DFT results

Cd4Te3Se (space group P-43m, No. 215), point defect V_Cd (q = 0), 32-atom cell | DFT (PBEsol) | average displacement of first-nearest-neighbor atoms away from the defect site -0.281 Å | maximum host-atom displacement Δr_max 0.333 Å
WMoS4 (tungsten molybdenum sulfide) (space group P-6m2, No. 187), point defect V_W (q = 0), under +3% of biaxial strain in the (0001) plane, 24-atom cell | PBE+D3(BJ) | average displacement of first-nearest-neighbor atoms away from the defect site 0.038 Å | maximum host-atom displacement Δr_max 0.085 Å
SnSiO4 (space group P-42_1m, No. 113), point defect V_Sn (q = 0), 24-atom cell | DFT (PBE) | average displacement of first-nearest-neighbor atoms away from the defect site 0.074 Å | maximum host-atom displacement Δr_max 0.104 Å
Ca-Ag compound CaAg (space group Cmcm, No. 63), point defect V_Ca (q = 0), 24-atom cell | r2SCAN meta-GGA | average displacement of first-nearest-neighbor atoms away from the defect site 0.041 Å | maximum host-atom displacement Δr_max 0.133 Å
Si4C3Ge (space group I-42m, No. 121), point defect Ge_C (q = 0) (site 2 of 2), 32-atom cell | DFT (PBE) | average displacement of first-nearest-neighbor atoms away from the defect site 0.361 Å | maximum host-atom displacement Δr_max 0.370 Å
NaPt2Se3 (sodium platinum selenide) (space group P6_3mc, No. 186), point defect V_Pt (q = 0) (4-fold site), 24-atom cell | DFT (PBEsol) | average displacement of first-nearest-neighbor atoms away from the defect site 0.147 Å | maximum host-atom displacement Δr_max 1.034 Å
HfTiO4 (hafnium titanium oxide) (space group Pc, No. 7), point defect Hf_Ti (q = 0), 24-atom cell | DFT (PBE) | average displacement of first-nearest-neighbor atoms away from the defect site 0.084 Å | maximum host-atom displacement Δr_max 0.150 Å
GeSi3O8 (space group Cmmm, No. 65), point defect V_O (q = 0) (site 1 of 3), 24-atom cell | DFT (PBE) | average displacement of first-nearest-neighbor atoms away from the defect site -0.057 Å | maximum host-atom displacement Δr_max 0.450 Å
Ir-Pt compound IrPt (space group R-3m, No. 166), point defect Pt_Ir (q = 0), 32-atom cell | r2SCAN meta-GGA | average displacement of first-nearest-neighbor atoms away from the defect site 0.022 Å | maximum host-atom displacement Δr_max 0.030 Å
Bi2Sb2STe5 (space group P1), neutral Sb-on-Te antisite (site 1 of 5), 30-atom cell | DFT (PBEsol) | average displacement of first-nearest-neighbor atoms away from the defect site -0.093 Å | maximum host-atom displacement Δr_max 0.146 Å
Si5C3Ge2 (space group Cm, No. 8), point defect V_Si (q = 0) (site 2 of 3), 30-atom cell | DFT (PBEsol) | average displacement of first-nearest-neighbor atoms away from the defect site 0.052 Å | maximum host-atom displacement Δr_max 1.903 Å
Al2AsSb (space group R3m), neutral Sb vacancy, 28-atom cell | DFT (PBEsol) | average displacement of first-nearest-neighbor atoms away from the defect site -0.306 Å | maximum host-atom displacement Δr_max 0.635 Å